## threefold-coordinated Si atom with one dangling bond and three Si neighbours, near the interface between HfO2 and Si(001), 0.7 Å into the Si from interface 2, the lower (001) face of Si against HfO2, total charge 0, reaction: Si-H + H2O → Si-OH + H2
r²SCAN+rVV10 results
remark: one path at one site in one model; an end point may not be fully relaxed; not checked against measurements
reactant-state energy measured from the neutral passivated site and a gas-phase H2O molecule at infinite separation: -0.98 eV